Simulation summary

[r²SCAN+rVV10] MoWSn2S8 (space group #187), chlorine at the sulfur position (site 2 of 4), with 12.5% chlorine: total magnetic moment per cell = 0.933 μ_B, largest local spin magnetic moment μ_spin = 0.666 μ_B
[optB88-vdW] Ru5V4Zr (space group #123) (remark: doubtful: it includes the strain energy of another functional's geometry): E_form = -0.32 eV per atom
[r2SCAN] AlTa2Ti2C3 (space group #156): density of states N(E) averaged over approximately E_F ± 0.4 eV = 0.273 states/eV per atom
[optB88-vdW] NbZr2Hf2S10 (space group #156), neutral vacancy on the sulfur sublattice (site 1 of 10), supercell of 45 atoms: density of states N(E) averaged over approximately E_F ± 0.4 eV = 0.348 states/eV per atom
[r²SCAN+rVV10] PtNbSi(001) (space group #62), 14.7 Å thick layer (remark: doubtful: it includes the strain energy of another functional's geometry): γ_surf = 2.63 J/m²
[HISS] RuLa2N3 (space group #71), sulfur at the nitrogen position (next to 2 Ru), 1 in every 15 substituted (remark: doubtful: the run may have ended in a false, metastable or unconverged electronic or spin state): density of states N(E) averaged over approximately E_F ± 0.4 eV = 0.251 states/eV per atom
[HISS] TiTa2Nb5C4 (space group P3m1), W substituting for Ti, 1 in 4: density of states N(E) averaged over approximately E_F ± 0.4 eV = 0.210 states/eV per atom
[PBEsol] TiPo (space group #194), zirconium at the titanium position, 1 in every 18 substituted: density of states N(E) averaged over approximately E_F ± 0.4 eV = 0.897 states/eV per atom
[PBEsol] Ti (space group R-3m), (11-20) surface, 4.3 Å film: work function = 3.44 eV; vs expt.: Ti (P63/mmc): work function = 4.1 eV (polycrystal, preferred literature value)
[optPBE-vdW] Ir3Ba2O9 (space group #197), yttrium at the barium position, 1 in every 4 substituted: density of states N(E) averaged over approximately E_F ± 0.4 eV = 0.698 states/eV per atom
[LC-ωPBE] β-BeO, arsenic at the oxygen position, 1 in every 16 substituted: computed ε(lowest unoccupied) − ε(highest occupied) = 7.341 eV, total magnetic moment per cell = 1 μ_B, largest local spin magnetic moment μ_spin = 0.393 μ_B
[r²SCAN+rVV10] NiV (space group #129): mean atomic volume = 11.7 Å³ per atom
[MGGAC] Al3Fe2Ru (space group #123), neutral iron-on-ruthenium antisite, supercell of 24 atoms: density of states N(E) averaged over approximately E_F ± 0.4 eV = 0.518 states/eV per atom, spin polarisation near the Fermi level = -42.81 %, total magnetic moment per cell = 18.27 μ_B, largest local spin magnetic moment μ_spin = 2.502 μ_B
[BEEF-vdW] In2AuNiPd(11-20) (space group #156), 8.8 Å thick layer: work function = 4.62 eV
[HSE06] In2Sr8P (space group #2), neutral vacancy on the strontium sublattice (8-fold site), supercell of 33 atoms: density of states N(E) averaged over approximately E_F ± 0.4 eV = 0.676 states/eV per atom
[HSE06] famatinite (Cu3SbS4), germanium at the sulfur position, 1 in every 16 substituted: substitution energy = 2.21 eV